MoBr$_{2}$* → MoBr* + Br* on the Si-terminated (10$\bar{1}$1) surface of hexagonal MoSi$_{2}$
functional: harmonic transition-state theory on optB88-vdW//rev-vdW-DF2
remark: the same calculation in rev-vdW-DF2 missed its lab check on barriers
base-10 logarithm of the forward reaction rate constant in s⁻¹ at 200 °C: 9.5
base-10 logarithm of the forward reaction rate constant in s⁻¹ at 300 °C: 10.0
base-10 logarithm of the forward reaction rate constant in s⁻¹ at 400 °C: 10.4

dissociation of adsorbed AlH$_{2}$(Me-amd) into adsorbed AlH$_{2}$ and adsorbed Me-amd on Co(0001), Me-amd: N,N'-dimethylacetamidinate
functional: harmonic transition-state theory on RPBE//rev-vdW-DF2
remark: only an estimate, as no saddle converged; a reactant or product has no intact minimum; further bonds break past the saddle
base-10 logarithm of the forward reaction rate constant in s⁻¹ at 200 °C: -5.7
base-10 logarithm of the forward reaction rate constant in s⁻¹ at 300 °C: -2.3
base-10 logarithm of the forward reaction rate constant in s⁻¹ at 400 °C: 0.0
reactive sticking coefficient at 300 °C (log10): -18.0

Co(CO)$_{4}$* dissociation to Co(CO)$_{3}$* and CO* on the Si-terminated CoSi$_{2}$(111) surface at a precoverage of 5.4 I nm⁻², in-plane cell area 1.12 nm²
functional: harmonic transition-state theory on RPBE//rev-vdW-DF2
remark: the barrier may be too high, as the path starts above the reactants' lowest state; may be too fast, as any rise to the separated fragments isn't counted; the reactant is unbound in this method, so this means little
base-10 logarithm of the forward reaction rate constant in s⁻¹ at 200 °C: 5.7
base-10 logarithm of the forward reaction rate constant in s⁻¹ at 300 °C: 6.8
base-10 logarithm of the forward reaction rate constant in s⁻¹ at 400 °C: 7.6

CH$_{3}$CH(CH$_{3}$)OH* dissociation to CH$_{3}$C(CH$_{3}$)OH* and H* on the Ir(111) surface at a Cp precoverage of 1.9 nm⁻², in-plane cell area 1.61 nm²
functional: harmonic transition-state theory on r2SCAN+rVV10//rev-vdW-DF2
remark: the same calculation in rev-vdW-DF2 missed its lab check on clean surfaces' barriers; the layer has a lower arrangement that the search missed; may be too fast, as any rise to the separated fragments isn't counted
base-10 logarithm of the forward reaction rate constant in s⁻¹ at 200 °C: 5.7
base-10 logarithm of the forward reaction rate constant in s⁻¹ at 300 °C: 6.9
base-10 logarithm of the forward reaction rate constant in s⁻¹ at 400 °C: 7.8

the reaction Pt(CH2CHCH2)* + O* → Pt(CH2CCH2)* + OH* on Pt(111)
functional: harmonic transition-state theory on rev-vdW-DF2
remark: this method missed its lab check on barriers
log10(k$_{f}$/s⁻¹) at 200 °C, per site at unit coverages: -0.2
log10(k$_{f}$/s⁻¹) at 300 °C, per site at unit coverages: 2.1
log10(k$_{f}$/s⁻¹) at 400 °C, per site at unit coverages: 3.7
log10 of the backward rate constant in site⁻¹ s⁻¹ at 300 °C and unit coverages: 4.4

surface reaction Si$_{2}$H$_{6}$(ads) → 2 SiH$_{3}$(ads) on Ni/Si-terminated NiSi(111) with 2.6 PF$_{3}$ per nm² coadsorbed, in-plane cell area 1.16 nm²
functional: harmonic transition-state theory on optB88-vdW//rev-vdW-DF2
remark: the same calculation in rev-vdW-DF2 missed its lab check on clean surfaces' barriers; the surface itself rearranges; the layer rearranges into a higher form than its reference, and a lower one may exist
base-10 logarithm of the forward reaction rate constant in s⁻¹ at 200 °C: 2.6
base-10 logarithm of the forward reaction rate constant in s⁻¹ at 300 °C: 4.0
base-10 logarithm of the forward reaction rate constant in s⁻¹ at 400 °C: 5.1
log10 of the backward rate constant in site⁻¹ s⁻¹ at 300 °C and unit coverages: -7.3

surface step CHOH* → CH* + OH* on Al-terminated ZrAl$_{3}$(110) with the D0₂₃ structure
functional: harmonic transition-state theory on RPBE//rev-vdW-DF2
base-10 logarithm of the forward reaction rate constant in s⁻¹ at 200 °C: 8.9
base-10 logarithm of the forward reaction rate constant in s⁻¹ at 300 °C: 9.5
base-10 logarithm of the forward reaction rate constant in s⁻¹ at 400 °C: 9.9
log10 of the backward rate constant in site⁻¹ s⁻¹ at 300 °C and unit coverages: -8.0

dissociation of adsorbed MoO$_{2}$Cl$_{2}$ into adsorbed MoO$_{2}$Cl and Cl on CO-precovered Mo(110) (7.1 CO per nm²), in-plane cell area 1.12 nm²
functional: harmonic transition-state theory on rev-vdW-DF2
remark: this method missed its lab check on clean surfaces' barriers; it may split as it lands; may be too fast, as any rise to the separated fragments isn't counted
base-10 logarithm of the forward reaction rate constant in s⁻¹ at 200 °C: 11.6
base-10 logarithm of the forward reaction rate constant in s⁻¹ at 300 °C: 11.8
base-10 logarithm of the forward reaction rate constant in s⁻¹ at 400 °C: 11.9